Calculated properties

pristine α-Al2O3(0001), surface Al atom (bonded to 5 O; 1.4 Å below the adsorbate-free surface's top heavy atom) beside reacted Ta(NMe2)5 (split into C8H24N4Ta (on Al and O) and C2H6N (on Al)), coverage 0.73 per nm² by r2SCAN ΔSCF on r2SCAN+rVV10 geometries (remark: its lab check passed, but had no case like this; its calibration, in a metal, may not carry over; other products may be lower) -> core-level Al 2p3/2 binding energy (from the vacuum level of the adsorbate-free surface, calibrated to one measured line) 78.61 eV
β-Si3N4(0001) with 6.0 F and 6.0 NH per nm², Al atom (in C2H6Al; bonded to 2 C, and to F of the surface) of reacted AlMe3 (split into C2H6AlF (with F from the slab, with no bond to the surface) and CH3 (on Si)), coverage 0.67 per nm² by HSE06 ΔSCF on r2SCAN+rVV10 geometries (remark: its lab check passed, but had no case like this; its calibration, in a metal, may not carry over; other products may be lower) -> core-level Al 2p3/2 binding energy (from the vacuum level of the adsorbate-free surface, calibrated to one measured line) 79.78 eV
bare Al(111) surface, surface Al atom (bonded to 9 Al, and to Hf of the adsorbate; 0.1 Å above the adsorbate-free surface's top heavy atom; one of 2 alike) beside intact adsorbed Hf(NMe2)4, coverage 0.91 per nm² by RPBE ΔSCF on r2SCAN+rVV10 geometries (remark: its lab check passed, but had no case like this) -> core-level Al 2p3/2 binding energy (from the Fermi level, calibrated to one measured line) 72.47 eV, core-level Al 2p3/2 binding-energy shift (relative to the substrate's own line) -0.18 eV
(2×1)-reconstructed Si(100) surface with one Si–NH2 and one Si–H per dimer, all Si–NH2 on the same side of the row, Al atom (bonded to 2 C and Cl, and to N of the surface) of intact adsorbed AlMe2Cl, coverage 0.85 per nm² by PBEsol ΔSCF on r2SCAN+rVV10 geometries (remark: its lab check passed, but had no case like this; its calibration, in a metal, may not carry over) -> core-level Al 2p3/2 binding energy (from the vacuum level of the adsorbate-free surface, calibrated to one measured line) 77.22 eV
bare, unpassivated (110) NiAl, surface Al atom (bonded to 6 Ni and 4 Al, and to F of the adsorbate; 0.1 Å above the adsorbate-free surface's top heavy atom) beside intact adsorbed TiF4, coverage 1.08 per nm² by r2SCAN ΔSCF on r2SCAN+rVV10 geometries (remark: its lab check passed, but had no case like this; its calibration, in a metal, may not carry over) -> core-level Al 2p3/2 binding energy (from the Fermi level, calibrated to one measured line) 72.99 eV
bare, unpassivated (110) RuAl, surface Al atom (bonded to 6 Ru and Al, and to F of the adsorbate; 0.1 Å above the adsorbate-free surface's top heavy atom) beside reacted WF6 (split into F4W (on Al and Ru) and 2 × F (on Al and Ru)), coverage 1.00 per nm² by PBEsol ΔSCF on r2SCAN+rVV10 geometries (remark: its lab check passed, but had no case like this; its calibration, in a metal, may not carry over; other products may be lower) -> core-level Al 2p3/2 binding energy (from the Fermi level, calibrated to one measured line) 72.46 eV
p(2×1)-O/Mo(110) (0.5 ML, threefold hollow), Al atom (in AlCl2; bonded to 2 Cl, and to 2 O of the surface) of reacted AlCl3 (split into AlCl2 (on O) and Cl (on Mo)), coverage 0.89 per nm² by r2SCAN ΔSCF on r2SCAN+rVV10 geometries (remark: its lab check passed, but had no case like this; its calibration, in a metal, may not carry over; other products may be lower) -> core-level Al 2p3/2 binding energy (from the Fermi level, calibrated to one measured line) 74.70 eV
α-cristobalite SiO2 (101) with a trimethylsiloxy grafting density of 2.4 nm⁻² and a surface OH density of 2.4 nm⁻², Al atom (bonded to 3 C, and to O of the surface) of intact adsorbed AlEt3, coverage 0.61 per nm² by HSE06 ΔSCF on r2SCAN+rVV10 geometries (remark: its lab check passed, but had no case like this; one of several forms of this termination; its calibration, in a metal, may not carry over) -> core-level Al 2p3/2 binding energy (from the vacuum level of the adsorbate-free surface, calibrated to one measured line) 76.82 eV
a-Ta2O5 (4.7 OH/nm²), Al atom (in C2H6Al; bonded to 2 C, and to 2 O of the surface) of the adsorbed product of the step O-H* + AlMe3 → O-AlMe2* + CH4, coverage 0.79 per nm² by r2SCAN ΔSCF on r2SCAN+rVV10 geometries (remark: its lab check passed, but had no case like this; one small patch, and a learned potential made the glass; the surface is metastable, as it has a lower form; its calibration, in a metal, may not carry over; the product may have lower forms) -> core-level Al 2p3/2 binding energy (from the vacuum level of the adsorbate-free surface, calibrated to one measured line) 77.18 eV
clean a-InGaZnO4 slab, Al atom (bonded to 3 C, and to O of the surface) of intact adsorbed AlEt3, coverage 0.86 per nm² by HSE06 ΔSCF on r2SCAN+rVV10 geometries (remark: its lab check passed, but had no case like this; one small patch, and a learned potential made the glass; its calibration, in a metal, may not carry over; at best metastable, as a reacted form is lower) -> core-level Al 2p3/2 binding energy (from the vacuum level of the adsorbate-free surface, calibrated to one measured line) 78.69 eV